PET-OMat-S (machine-learned potential) predicts that a neutral V<sub>Ta</sub> center in HfTaAl<sub>4</sub> (F-43m) (24-atom cell, μ<sub>i</sub> = μ<sub>i</sub>(pure element)) has an E<sub>f</sub> of 2.3 eV. N12 predicts that a (110)-oriented MgAgSn surface (I4/mmm) (4.5 Å thin film) has an average DOS within approximately ±0.2 eV of the Fermi level of 0.306 states/eV per atom. DFT (r2SCAN) predicts that a Sn<sub>Al</sub> center (site 1 of 3) in RuCu<sub>4</sub>Al<sub>10</sub> (I4/mmm) (1 of 20 replaced) has an average DOS within approximately ±0.4 eV of the Fermi level of 0.348 states/eV per atom. DFT (PBEsol) predicts that a (110)-oriented Ti<sub>2</sub>Fe surface (I4/mmm) (10.4 Å thin film) has an average DOS within approximately ±0.2 eV of the Fermi level of 0.926 states/eV per atom. r2SCAN-L gives a (11-20)-oriented SrMgZn surface (P-6m2) (4.8 Å thin film) (remark: doubtful) an average DOS within approximately ±0.2 eV of the Fermi level of 0.912 states/eV per atom. optB88-vdW predicts that ferruccite (sodium tetrafluoroborate) has a computed band gap of 8.0 eV. optB88-vdW gives a film, in (11-20) orientation, of Ti<sub>6</sub>GaN (≈12-Å-thick layer, indices in the ordered crystal's lattice basis) a work function of 3.8 eV. DFT (r2SCAN) predicts that a (100)-oriented InGa<sub>4</sub>Al surface (C2/m) (10.2 Å thin film) (remark: doubtful) has an average DOS within approximately ±0.2 eV of the Fermi level of 0.363 states/eV per atom. LAK gives a (100)-oriented AgZn<sub>2</sub>BO<sub>4</sub> surface (I-42m) (11.8 Å thin film) (remark: doubtful: it includes the strain energy of another functional's geometry) a surface energy of 1.5 J/m2. hybrid DFT (HSE06) gives a (010)-oriented Sr<sub>2</sub>UCu<sub>2</sub>S<sub>5</sub> surface (C2/m) (7.8 Å thin film) an E<sub>vac</sub> − E<sub>CBM</sub> of 3.7 eV. DFT (LDA) predicts that Pb substituting for Ge in stannite Cu2ZnGeS4 (I-42m) (1 in 4) (remark: doubtful: it includes the strain energy of another functional's geometry) has a substitution energy E<sub>sub</sub> of 1.1 eV. DFT (r2SCAN) gives a neutral Sc<sub>Pd</sub> center (next to 3 In and 6 Sc) in Sc<sub>3</sub>Pd<sub>2</sub>In<sub>4</sub> (P-6) (supercell size: 27 atoms) an average DOS within approximately ±0.4 eV of the Fermi level of 0.508 states/eV per atom. r2SCAN+rVV10 gives the (010) surface of V2CuGa (P21/m) (6.2 Å film) an average DOS within approximately ±0.2 eV of the Fermi level of 0.753 states/eV per atom. DFT (PBEsol) gives a (100)-oriented Y<sub>2</sub>Pd<sub>2</sub>Cu<sub>3</sub> surface (C2/m) (8.9 Å thin film) a work function of 3.4 eV. DFT (r2SCAN) predicts that a (0001)-oriented Pd<sub>3</sub>NiSb<sub>8</sub> surface (R-3) (3.7 Å thin film) has a ⟨d<sub>NN</sub>⟩ of 2.721 angstrom, a height difference between the highest and lowest nuclei in the film of 1.795 angstrom and a shortest interatomic distance of 2.689 angstrom. DFT (r2SCAN) predicts that LaScGa<sub>6</sub> (P4/mmm) has a unit-cell edge length a of 4.283 angstrom and a c of 8.507 angstrom. PET-OMAD-S (machine-learned potential) gives a (100)-oriented V<sub>5</sub>Al<sub>3</sub> surface (I4/mmm) (5.5 Å thin film) a surface energy of 2.1 J/m2. DFT (LDA) predicts that Au substituting for Ir in Mg2Ir2Si (C2/m) (1 in 12) has an average DOS within approximately ±0.4 eV of the Fermi level of 0.393 states/eV per atom. DFT (r2SCAN) predicts that a (001)-oriented Ba<sub>3</sub>Pd<sub>2</sub>Zn<sub>4</sub> surface (C2/m) (8.8 Å thin film) has a ⟨d<sub>NN</sub>⟩ of 2.819 angstrom, a height difference between the highest and lowest nuclei in the film of 6.630 angstrom and a shortest interatomic distance of 2.545 angstrom. r2SCAN+rVV10 predicts that an O<sub>F</sub> center in Fr<sub>2</sub>CuF<sub>6</sub> (Fm-3m) (1 of 24 replaced) (remark: doubtful: the cell isn't fully relaxed) has an average DOS within approximately ±0.4 eV of the Fermi level of 0.290 states/eV per atom, a near-E<sub>F</sub> spin polarization of 97.04 %, a net spin magnetic moment per cell of 3 μ_B and a largest single-site spin moment (m<sub>max</sub>) of 1.075 μ_B. DFT (LDA) predicts that a neutral V<sub>Mo</sub> center in D022 MoNi<sub>3</sub> (I4/mmm) (supercell size: 36 atoms) has an average DOS within approximately ±0.4 eV of the Fermi level of 0.812 states/eV per atom. DFT (r2SCAN) gives a neutral Al vacancy in Al2BAs3 (I-4m2) (30-atom cell, from the pure elements) an E<sub>f</sub> of 3.2 eV. hybrid DFT (HSE06) predicts that a Pb<sub>Bi</sub> center in Ba<sub>4</sub>ScBi<sub>3</sub>O<sub>12</sub> (Im-3m) (1 of 6 replaced) has a substitution energy E<sub>sub</sub> of -0.1 eV. DFT (PBEsol) gives a (001)-oriented Ca<sub>3</sub>CrN<sub>3</sub> surface (Cmcm) (5.0 Å thin film) an ionization potential (IP) of 3.0 eV. r2SCAN+SOC predicts that a Bi<sub>Si</sub> center (next to 1 Ir, 7 Nb and 1 Si) in Nb<sub>2</sub>IrSi<sub>2</sub> (C2/m) (1 of 12 replaced) has an average DOS within approximately ±0.4 eV of the Fermi level of 0.465 states/eV per atom. HSE12s gives Sr<sub>2</sub>AuSb (Fm-3m) a computed maximum bandgap in the neighbourhood of the Fermi energy of 0.695 eV and a computed HOMO-LUMO gap of 0.695 eV. DFT (r2SCAN) gives a (010)-oriented Sc<sub>5</sub>AlN<sub>6</sub> surface (Cmmm) (19.8 Å thin film) an ionization potential (IP) of 3.5 eV. WC predicts that the (110) surface of RbKNaSb (F-43m) (11.5 Å film) has a computed band gap of 0.6 eV. DFT (r2SCAN) gives a Sn<sub>P</sub> center (site 3 of 5) in ordered In<sub>0.75</sub>Al<sub>0.25</sub>P<sub>0.625</sub>As<sub>0.375</sub> (P1) (1 of 10 replaced) a substitution energy E<sub>sub</sub> of 1.8 eV. hybrid DFT (HSE06) gives Cs<sub>2</sub>CaZn<sub>2</sub>Se<sub>4</sub> (C2/m) a bulk modulus B of 26 GPa. DFT (r2SCAN) predicts that a Ga<sub>Zn</sub> center (site 2 of 3) in Sr<sub>2</sub>Zn<sub>4</sub>In<sub>3</sub>Ge (C222) (1 of 12 replaced) has a unit-cell edge length a of 6.348 angstrom, a length of lattice vector b of 6.400 angstrom, a c of 11.40 angstrom, an average nearest-neighbor distance at the 4-coordinate dopant site of 2.747 angstrom and an atomic volume change ΔΩ/Ω<sub>0</sub> of 0.165 %. r2SCAN+SOC predicts that a (001)-oriented Au<sub>3</sub>CuIn surface (P2<sub>1</sub>/c) (16.6 Å thin film) has a work function of 4.6 eV.